Simulation summary

formula & symmetry & system & functional & remark & result \\
\hline
wurtzite-structure AlN containing 4.17 at.% beryllium and 4.17 at.% titanium relative to total cations & - & stress-free, one quasi-random Al44Be2Ti2N48 cell, uniform polarization reversal through the layered hexagonal structure & HSE06 on r2SCAN+rVV10 geometries & - & calculated band gap (at the transition state) 3.09 eV \\
α-quartz SiO2 & P3221 & Al on Si's site next to interstitial Li, charge -1, spin 1/2, about C1 symmetry, nucleus: O with 2 Si at 1.60 to 1.63 Å, 3.63 Å from the atom with the most spin & r2SCAN on HSE06 geometries & this charge is never the stable one & quadrupole coupling eQVzz/h of ¹⁷O -5.07 MHz; net spin on the atom (in its Voronoi cell) 0.035 electrons \\
interfacial Ru replacing Al in the CSL-matched interface of Al3Sc(111) with a two-layer graphene stack & - & one solute atom per 0.87 nm², matched at 3:16 surface cells, rotated by 30°, graphene strained by 1.8% and 1.8% & RPBE+D4 & the same calculation in r2SCAN missed its lab check; an idealized interface, with no sites tried inside the graphene; a lower, rearranged form isn't counted & Rice-Wang change in the work of separation per solute atom (negative if embrittling) (solute on the Al3Sc fracture surface) -0.01 eV \\
an extra In atom in amorphous Mo2C & - & relaxed from the largest voids, mean over sites & r2SCAN & a learned potential made the glass & Bader charge of In (at the easiest hop's saddle) 0.07 e; Bader volume of In (at the easiest hop's saddle) 17.1 Å³; magnetic moment of In (at the easiest hop's saddle) 0 μB; distance from In to its nearest atom (at the easiest hop's saddle) 2.54 Å \\
adsorbed MoOF4 on Mo(110) with preadsorbed Al at 14.3 atoms/nm² & - & 1.12 nm² cell & rev-vdW-DF2 & an adsorbed state may be short-lived; it may split as it lands & shortest bond from adsorbate Mo to surface Al 2.53 Å; shortest bond from adsorbate F to surface Al 1.80 Å; shortest bond from adsorbate O to surface Al 1.81 Å; longest Mo-F bond length within the adsorbate 2.32 Å; Mo-O bond length within the adsorbate 2.00 Å \\
the reactant complex of the gas-phase protolysis NbF5 + CH3C(O)OH → Nb(CH3C(O)O)F4 + HF & - & singlet & PBE0-D3(BJ)//ωB97X-D3(BJ) & not checked against measurements & enthalpy at 298 K relative to the separated reactants -102.3 kJ/mol \\
HfZrO4 & P-1 & Re on Zr's site, an ordered alloy & HSE06 & a further charge may be stable & highest stable charge 3 e; lowest stable charge -5 e \\
NiSi2 & Fm-3m & Pt migration by the vacancy mechanism, on Si's site, paired with a vacancy of Si & RPBE on r2SCAN geometries & not checked against measurements; a lower, disordered structure isn't counted; an upper bound; activation energies built on it missed their lab check & migration barrier (in all three dimensions) 1.47 eV; top of the highest hop in which the guest moves (above the lowest guest-vacancy pair) 0.70 eV \\
AlI3* dissociating to AlI2* + I* on Al/Sc-terminated Al3Sc(111) at 2.5 acac/nm² & - & 2.03 nm² cell, acac: acetylacetonate & harmonic transition-state theory on rev-vdW-DF2 & this method missed its lab check on clean surfaces' barriers; the layer rearranges into a higher form than its reference, and a lower one may exist; any barrier to entering the layer is left out; may be too fast, as any rise to the separated fragments isn't counted & log10 of the reaction probability per collision from the gas (300 °C, if the layer doesn't block it) 0.0 \\
water-induced splitting of the Si–N linkage of Si(OH)3-NHSiH3 (a molecular model of silicon nitride) in aqueous media & - & 4 further explicit waters, in pure water, associative path & LC-ωPBE-D3(BJ)/SMD//B3LYP-D4 & this method missed its lab check; ωB97M-V's Si-N barriers are far below those from measured etch rates & Gibbs energy barrier at 25 °C (largest rise from the reactants or any minimum reached first) 84.2 kJ/mol; log10 of the Eyring rate per bond in s⁻¹ (25 °C, in pure water) -2.0 \\
gallium interstitial close to the amorphous Al2O3/amorphous InGaZn4O7 interface & - & 0.2 Å into the amorphous Al2O3 from interface 1, bonded to 4 O at charge +3, bonded to 3 O + 2 Zn at charge +1 & HISS & one site in one model; one charge is only metastable; includes a wider rearrangement of the stack; the defect moves or rebonds away from this site; not converged with the cell's size; its depth differs with its charge; the same calculation in HSE06 missed its lab check & transition level above valence band of amorphous InGaZn4O7 (+3/+2) 3.60 eV \\
C-on-O substitutional defect near the amorphous HfO2/amorphous InGaZn4O7 heterointerface & - & 0.2 Å into the amorphous HfO2 from interface 1 & r2SCAN & one site in one model; shallow levels aren't counted; includes a wider rearrangement of the stack; its depth differs with its charge & stable charge across the gap of amorphous InGaZn4O7 6 e \\
amorphous indium-zinc oxide (5:1 In:Zn) & - & In atom (neighbours O at 2.07, 2.13, 2.18 and 2.19 Å; H at 1.86 Å; nearest metal In at 3.18 Å; 1.86 Å from the defect) at an O vacancy holding two H (charge +2; as one H on metal and a hydroxyl; the missing O was bonded to 3 In; nearest metals In at 2.0 Å, In at 2.1 Å, In at 2.3 Å, Zn at 3.4 Å and In at 3.6 Å) & r2SCAN & such values missed their lab check, which had only other elements; a learned potential made the glass & quadrupole coupling C_Q of ¹¹⁵In 131 MHz; field-gradient asymmetry η 0.50 \\
(111) surface of platinum with 25% of its fcc hollows occupied by oxygen in a 2×2 superstructure & - & surface Pt atom (bonded to 9 Pt, and to C of the adsorbate; 1.0 Å below the adsorbate-free surface's top heavy atom; one of 2 alike) beside the adsorbed product of the step Ru(dmbd)(CO)3 → Ru(dmbd)(CO)2* + CO* (dmbd = 2,3-dimethylbutadiene), coverage 0.94 per nm² & r2SCAN ΔSCF on r2SCAN+rVV10 geometries & its lab check passed, but had no case like this; the program warned about the relaxation's electronic state; the product may have lower forms & core-level Pt 4f7/2 binding energy (from the Fermi level, calibrated to one measured line) 71.41 eV; core-level Pt 4f7/2 binding-energy shift (relative to the substrate's own line) 0.35 eV; initial-state part of the Pt 4f7/2 shift (relative to the substrate's own line) -0.13 eV; final-state (screening) part of the Pt 4f7/2 shift (relative to the substrate's own line) 0.48 eV \\
clean C54 TiSi2(001) surface & - & C atom (bonded to 3 H and N; one of 4 alike) of intact adsorbed Hf(NEtMe)4, coverage 0.64 per nm² & RPBE ΔSCF on r2SCAN+rVV10 geometries & its lab check passed, but had no case like this; the thin slab distorts; the surface is metastable, as it has a lower form & core-level C 1s binding energy (from the Fermi level, calibrated to one measured line) 285.54 eV \\
cleavage of SiH2I2* into SiH2I* + I* on a tetragonal MoSi2(112) slab terminated by Si and pre-covered by 1.8 C6H6 per nm² & - & 1.65 nm² cell & harmonic transition-state theory on optB88-vdW//rev-vdW-DF2 & the same calculation in rev-vdW-DF2 missed its lab check on clean surfaces' barriers; an adsorbed state may be short-lived & log10 of the backward rate constant in s⁻¹ (300 °C, per site at unit coverages) 0.1 \\